Task: estimate the revPBE result for CuAu-ordered GaP0.5As0.5.
Answer: lowest Γ-point phonon frequency excluding acoustic modes (imaginary reported as negative) 86.49 1/cm

Task: estimate the DFT (PBEsol) result for iron(II) fluoride in P4_2/mnm (remark: not the ground state; doubtful: differences from other cells or methods may come from unequal k-meshes, smearings or other settings).
Answer: C44 32.27 GPa, ν (Hill average) 0.357, longitudinal sound velocity vl (polycrystalline) 6.010 km/s, shear sound speed (polycrystalline) 2.837 km/s and Debye temperature from elastic constants 418.3 K
When FeF2 (P42/mnm) is measured, the Debye temperature is 298 K.